DFT results

tungsten disilicide (WSi₂), [11̄0] step on the (110) surface, C11b structure, unreconstructed, one layer high, from the vicinal (2 2 -1) surface with terraces 15.6 Å wide, third lowest-energy edge termination in PBEsol at midway chemical potentials, whose least coordinated atom is W with 5 neighbours, with 1 fewer Si atom per period than the crystal and its terraces would have, for the W atom with 9 neighbours within 3.13 Å; DFT (PBEsol); z − z_bulk (z along the outward normal of the vicinal surface) -0.02 Å; average bond length change relative to bulk 0.0 %; centroid of the occupied d-projected DOS with respect to EF -2.68 eV
CuAu-I ordered InGaAs2 [P-4m2], Ga on As's site, an ordered alloy, in its lowest form at each charge; HSE06 hybrid DFT (remark: a charge isn't stable at this strain; not checked against measurements); hydrostatic strain-induced shift in formation energy for charge state q = -1 at ΔV/V = +1.5%, with EF at the valence band maximum -26 meV; change in defect formation energy at +2% biaxial strain in the (001) plane for charge state -1, with the Fermi level at the VBM 57 meV; change in defect formation energy at -1% strain under uniaxial stress along [100] of the tetragonal cell for charge state -1, most favorable orientation, Fermi level at the VBM -108 meV; change in defect formation energy at +1% strain under uniaxial stress along [100] of the tetragonal cell for charge state -1, most favorable orientation, Fermi level at the VBM -45 meV
single gas-phase pair of neutral Hf and W atoms, head-on approach along the lowest potential curve found, at the stated c.m. energy; scalar-relativistic r2SCAN (remark: not checked against measurements); minimum approach distance at an energy of 300 eV 0.969 Å; minimum approach distance at an energy of 1000 eV 0.751 Å; minimum approach distance at an energy of 3000 eV 0.573 Å
elementary step AlCl₃I* → AlCl₂I* + Cl* at the Al/Sc-terminated (111) surface of Al₃Sc; rev-vdW-DF2 (remark: this method puts whole depositions too far uphill); energy of reaction with all species adsorbed separately -0.77 eV
gas-phase reaction SiMe3(iBu) → SiHMe3 + Me2C=CH2; PBE0-D3(BJ) (remark: not checked against measurements); ΔH‡ (298 K), one step 328.8 kJ/mol; molar entropy of activation for one step at 298 K and 1 bar -9 J/(mol K)
rutile-based superlattice of TiO₂ and HfO₂ layered parallel to the (100) plane, 1 and 1 cation planes in turn, stress-free, space group Cmm2; HSE06 on r2SCAN+rVV10 geometries (remark: not checked against measurements); theoretical band gap Eg 4.24 eV
BH₃ adsorbed on the hydroxylated monoclinic ZrO₂ (1̄11) surface (4.5 bridging OH/nm²), molecularly adsorbed at 0.75 per nm²; r2SCAN+rVV10 (remark: a bond of the surface opens); adsorbate net charge from Bader analysis 0.05 e; change in vacuum level on adsorption 0.11 eV
zb-GaN:O (12.5% of anion sites) with compensating cation vacancies (4.17% of cation sites), no applied stress or strain, modeled with a Ga₄₆N₄₂O₆ cell; r2SCAN+rVV10 (remark: not checked against measurements); ΔE relative to wurtzite 22.5 meV per formula unit
gas-phase dissociative ionization e⁻ + Ti(OEt)2 → Ti(OEt) + OEt⁺ (rearranged) + 2 e⁻; ωB97M-V//ωB97X-D3(BJ) (remark: not checked against measurements; a ground state's spin is unsure); 0 K thermochemical threshold energy 11.13 eV
a-SiO₂ with a surface OH coverage of 4.1 per nm², reaction O-[C5H13O2Si]* + Ru(EtCp)(dmpd) → O-Ru(EtCp)* + [C5H13O2Si]dmpd (Ru(EtCp)(dmpd) = (2,4-dimethylpentadienyl)(ethylcyclopentadienyl)ruthenium) at a full inhibitor layer of trimethoxy(propyl)silane (bound by Si(nPr)(OMe)3 + H* → SiC5H13O2* + CH4O; 2.8 per nm²), less one molecule per cell,, surface cell area 1.45 nm², p = 10 Pa; transition-state theory on ωB97M-V//r2SCAN+rVV10 (remark: not checked against measurements; a higher saddle may lie on the way; from a constrained structure, not a true saddle; one patch of a glass that a learned potential made; the slab has a lower form; with estimated vibrations); lg(k/s⁻¹) for the reaction starting from the adsorbed state, 250 °C -15.9
otherwise clean 2×1-reconstructed Si(001) with one Ge atom at the closest like top site that shares no bond with the site, reaction SiH2Cl* → SiHCl* + H* (decomposition of an adsorbed fragment; the group's H moves to a surface Si atom that is three or more bonds from its site, and its Si atom bonds to a surface Ge atom that is two bonds from its site) at the two atoms of one dimer (Si-SiH2Cl and Si-Cl), cell cross-section 2.36 nm² parallel to the surface; r2SCAN+rVV10 (remark: not checked against measurements; a bare dimer is flat rather than buckled in some state); reaction energy, E(products) − E(reactants) -0.51 eV; reaction energy to the product at the most stable site found -0.96 eV
the gas-phase reaction [GaMe2(NH2)]2 → 2 GaMe2(NH2); ωB97M(2)//PBE0-D3(BJ) (remark: not checked against measurements); ΔH_diss(298 K) 187.3 kJ/mol
ZrO₂:Ti (Pca2₁, Ti on 6.25% of cation sites), (001) film, +2% epitaxial strain, one Zr₃₀Ti₂O₆₄ SQS supercell; r2SCAN meta-GGA (remark: not checked against measurements); tr(ε^S)/3 (static, relative) 31.4; out-of-plane static dielectric constant at fixed strain 34.0; direction-averaged optical permittivity 5.08; static dielectric constant along the long a axis at fixed strain 22.6; strain-clamped static dielectric constant εbb 37.7; low-frequency dielectric constant along [001], the polar axis, at constant strain 34.0
diffusion of the Si vacancy along the coincidence interface of tetragonal MoSi2(110) with N-terminated TiN(111), matched at 4:9 surface cells, rotated by 0.1°, TiN strained by 0.9% and 0.6%; RPBE (remark: the same calculation in r2SCAN missed its lab check; an idealized interface); segregation energy relative to the same defect in bulk MoSi₂ (negative = favourable) -1.54 eV
4H-silicon carbide, (P_Si + Cᵢ) complex, 4H polytype, charge -1, C1 but nearly Cs symmetry, local vibrational mode: the 2nd highest of 3, shared by the defect's C and P; PBEsol at r2SCAN's lattice; harmonic wavenumber 1024 cm-1
GaN(0001) with a full mixed monolayer on the first-layer Ga atoms (75% NH₂, 25% NH₃), band of the antisymmetric N-H stretch of weakly hydrogen-bonded NH2 bonded to Ga (the higher in wavenumber of 2 such; 3 modes per cell), cell covering 1.0 square nanometres; DFT (PBEsol) (remark: not checked against measurements; the slab has an unscreened polarization field; rough, from few k-points); in-plane IR intensity per cell (x + y) 260 km/mol
bare, unpassivated (0001) surface of the α polymorph of Al₂O₃, surface Al atom (bonded to 3 O, and to C of the adsorbate; 0.4 Å above the adsorbate-free surface's top heavy atom) beside intact adsorbed GaEt3, coverage 0.73 × 10¹⁴ cm⁻²; r2SCAN+rVV10 (remark: at best metastable, as a reacted form is lower); smallest bonded Al–O distance 1.71 Å; maximum Al–O bond length 1.79 Å; surface–adsorbate Al–C bond length 2.07 Å
aqueous-phase reaction of F⁻ with SiH₂(OH)-SiF₃ (Si cluster model) that breaks the Si-Si bond, 3 additional explicit water molecules, 1 M etchant, associative mechanism; LC-ωPBE-D3(BJ)/SMD//B3LYP-D4 (remark: this method missed its lab check; no saddle was found, so a constrained structure stands in for it; in ωB97M-V/SMD it lies below a neighboring minimum, so is no barrier from that side); ΔG(isolated reactants → TS3) at 25 °C with the Si-O bond forming in TS3 28.1 kJ/mol
Cu2O(100) with 5.6 bridging OH per nm² (a model of copper's native oxide), reaction Ru(EtCp)(NC4H4) → Ru(NC4H4)* + EtCp* (Ru(EtCp)(NC4H4) = (ethylcyclopentadienyl)(pyrrolyl)ruthenium), 1.43 nm² cell; HSE06-D3(BJ)//r2SCAN+rVV10 (remark: r2SCAN+rVV10 missed its lab check on barriers); energy barrier with respect to the adsorbed state 3.83 eV; saddle-point energy relative to the isolated reactants 2.55 eV
acetylacetone (enol) adsorbed on Si(100)-(2×1), with one H on each dimer atom, molecularly adsorbed at 0.85 per nm²; rev-vdW-DF2//r2SCAN+rVV10 (remark: not checked against measurements; at best metastable, as a reacted form is lower in r2SCAN+rVV10); E_slab+ads − E_slab − E_ads,free -0.35 eV
low-density amorphous InGaZnO₄ (4.75 g/cm³), O atom (bonded to 1 In, 1 Ga and 1 Zn; 3.08 Å from the defect) at interstitial H (charge -1; as H on metal; nearest metals In at 1.9 Å, In at 1.9 Å, Ga at 3.2 Å, Ga at 3.2 Å and Zn at 3.3 Å); HSE06 on r2SCAN geometries (remark: such values missed their lab check; a learned potential made the glass; usually not the lowest form at this charge; includes a lasting rearrangement of the glass); NQCC C_Q for ¹⁷O 5.91 MHz
cubic titanium monocarbide, J ⟂ [11̄0] within the (110) surface plane, single crystal, Fuchs-Sondheimer-type diffuse surfaces with p = 0; r2SCAN + a Boltzmann size-effect model (remark: not checked against measurements; its bulk resistivity comes from a calculation that missed its lab check); square-wire resistivity at 295 K and 5 nm linewidth 41.2 μΩ cm; square-wire resistivity at 295 K and 10 nm linewidth 27.7 μΩ cm; square-wire resistivity at 295 K and 20 nm linewidth 20.1 μΩ cm
aqueous cleavage of the B-N bond of B(NH2)(OH)-NHB(NH2)2 (a cluster model of boron nitride) by F⁻, 3 additional explicit water molecules, 1 M etchant, associative mechanism; ωB97M-V/C-PCM//B3LYP-D4 (remark: this method missed its lab check); Gibbs free energy of the reactant complex relative to the separated reactants at 25 °C 31.6 kJ/mol; Gibbs energy of activation Δ‡G for TS1 measured from the isolated reactants (formation of the B-F bond, 25 °C) 88.5 kJ/mol; Gibbs energy change from the separated reactants to the first intermediate (adduct) at 25 °C 65.7 kJ/mol; Gibbs free energy of the second transition state (H transfer) relative to the separated reactants at 25 °C 88.4 kJ/mol; ΔG of the second intermediate vs. separated reactants (adduct, 25 °C) 88.8 kJ/mol; Gibbs energy ΔG of the B–N bond-breaking transition state TS3 at 25 °C referenced to infinitely separated reactants 91.4 kJ/mol
hcp Ru(0001) / 7 atomic planes of bcc Mo(110) / hcp Ru(0001) junction, bottom layer first, near-coincidence cell with 15, 14 and 15 surface unit cells, strain no more than 1.8%, twist angles between neighbouring crystals' close-packed directions θ1 = 11°, θ2 = 11°; r2SCAN meta-GGA (remark: an idealized interface); interplanar spacing across the interface between the lower Ru and the Mo 2.28 Å; shortest Ru–Mo distance across the interface between the lower Ru and the Mo layer 2.44 Å
AlH2Cl adsorbed on Cu(111); rev-vdW-DF2; ΔZPE_ads 0.04 eV; q_ads (Bader) 0.24 e; ΔWF on adsorption, 0.9 nm² per adsorbate 0.35 eV; highest harmonic wavenumber of the adsorbate 1344 cm-1
clean platinum (111) surface, reaction MoOCl4 → MoOCl3* + Cl*, cell footprint 1.07 nm²; r2SCAN+rVV10 (remark: not checked against measurements; its electronic state is in doubt); final-state energy with products adsorbed, relative to reactants at infinite separation -2.96 eV
CCl₂Br⁺ formation from gas-phase CFCl₂Br (e⁻ + CFCl₂Br → CCl₂Br⁺ + F + 2e⁻); PBE0-D3(BJ)//ωB97X-D3(BJ); 0 K thermochemical threshold energy 12.29 eV
Ru(0001) bearing 4.0 terrace Cl per nm², etch step *RuCl2 + *Cl → RuCl3(g) (the Ru is an adatom, and takes Cl from the terrace), simulation cell with a 1.01 nm² cross-section parallel to the surface; r2SCAN+rVV10 (remark: not checked against measurements; a structure isn't fully relaxed); ΔE_reaction (product adsorbed, most stable form found) 0.98 eV
clean tungsten (110) surface, reaction Hf(NMe2)4 → C8H23HfN4* + H* (by C-H scission; Hf(NMe2)4 = tetrakis(dimethylamido)hafnium) at a full inhibitor layer of methanesulfonic acid (bound by MeSO3H → CH3SO3* + ½ H2; 6.1 per nm²), surface cell area 1.48 nm², p = 10 Pa; transition-state theory on optB88-vdW//r2SCAN+rVV10 (remark: not checked against measurements; an inhibitor lifts off the surface, over an unknown barrier; an unconfirmed saddle; includes a rearrangement of the surface; the inhibitors move aside, over an unknown barrier; with estimated vibrations); kB T² d ln k/dT for the reaction from the adsorbed state at 250 °C 1.00 eV; lg(k/s⁻¹) for the reaction starting from the adsorbed state, 250 °C -1.1; lg of the reactive collision probability at the surface at 250 °C -12.1
cobalt (Co) [P6₃/mmc, #194], (0001) cleavage through a layer of interstitial C, 4.78 C atoms/nm² (1 per 4 primitive surface cells), charge-neutral supercell, cleaved between atomic layers 1.98 Å apart; DFT (PBEsol); unrelaxed separation energy at an opening displacement of 0.25 Å 0.492 J/m²; unrelaxed separation energy at an opening displacement of 0.45 Å 1.266 J/m²; unrelaxed separation energy at an opening displacement of 0.53 Å 1.607 J/m²; unrelaxed separation energy at an opening displacement of 0.65 Å 2.118 J/m²; unrelaxed separation energy at an opening displacement of 0.9 Å 3.089 J/m²; unrelaxed separation energy at an opening displacement of 1.4 Å 4.430 J/m²
amorphous Zn2SiO4, reaction Si-O + HF → Si-F + H-O of one molecule with one Si-O bond, at one 1.6 Å bond picked for a low transition state, with the attacked Si bonded to 4 O, and the leaving O to 1 Si and 1 Zn at an angle of 109° to the bond; transition-state theory on r2SCAN+rVV10 (remark: not checked against measurements; a learned potential made the glass; other bonds change too; may be several orders of magnitude too high; the search is unsure in glasses with a metal; the molecule is no longer intact at the start; rough, as the saddle's unstable mode wasn't resolved; a higher saddle may lie on the way; no tunnelling or back reaction); log10 of the rate constant in s⁻¹ from the pre-reaction complex at 25 °C 1.9
amorphous In-Ga-Zn oxide (In:Ga:Zn = 1:4:1), O atom (of a hydroxyl; neighbours In at 2.16 Å (which has 6 O), In at 2.45 Å (6 O); H at 0.970 Å; 0.97 Å from the defect) at interstitial H (charge +1; as a hydroxyl; nearest metals In at 2.5 Å, In at 2.7 Å, Ga at 3.0 Å, In at 3.2 Å and In at 3.3 Å); r2SCAN meta-GGA (remark: not checked against measurements; a learned potential made the glass; without the cell's charged background, about 0.2 eV higher per unit of positive charge; with the core hole its sign may differ); initial-state oxygen 1s core-electron binding energy minus its mean value in the film without defects 0.13 eV; initial-state ΔBE(O 1s) vs. the same atom without the defect 1.07 eV